| Formula | Symmetry | System | Theory | Remark | VBM depth below vacuum [eV] |
|---|---|---|---|---|---|
| TlMnAsI6 | P312 | (11-20)-oriented surface, 7.3 Å thick | GAM | - | 5.79 |
| CdZn2S2Se | R3m | (11-20)-oriented surface, 9.8 Å thick | HSE06 | - | 6.32 |
| Ba2Au2Sn | Immm | (100) surface, 4.8 Å film | r2SCAN+D3(BJ) | - | 2.55 |
| Cd3Hg2Se5 | R3m | (11-20) surface, 4.3 Å film | PBEsol | - | 5.53 |
| InGaTe3 | C2 | (100)-oriented surface, 12.8 Å thick | HISS+SOC | - | 5.27 |
| Cu2AlBS4 | I-4 | (100)-oriented surface, 7.6 Å thick | r2SCAN | - | 5.69 |
| Li6AsSb | P-6m2 | (11-20) surface, 9.0 Å film | BLYP | - | 3.44 |
| TaGaOCl4 | - | sheet | HSE06 | - | 7.67 |
| SbS2 | - | bismuth-on-sulfur substitution (Bi_S) (next to 1 Sb) in a sheet, substituted fraction x = 1/20 | HSE03 | doubtful: the cells may differ in a second way, such as a distortion that only some of them made, so their differences needn't come from the stated change | 4.95 |
| HgI2 | I41/amd | sheet, 1 layer | r2SCAN+D3(BJ) | - | 6.69 |
| LiTlZnSe2 | C2/m | (010)-oriented surface, 8.3 Å thick | HSE12+SOC | - | 5.62 |
| CaZnO2 | P3121 | (10-10) surface, 6.3 Å film | EV93 | - | 4.21 |
| Na3BrI2 | Immm | (010) surface, 9.4 Å film | PBEsol | - | 5.78 |
| Li3SbNi2O6 | C2/m | (010)-oriented surface, 8.9 Å thick | HSE06 | - | 6.25 |
| Li3Ba2TaN4 | C2/c | (001)-oriented surface, 19.2 Å thick | PBEsol | - | 3.09 |
| KScSe2 | R3m | (11-20) surface, 13.8 Å film | HSE12s | - | 4.87 |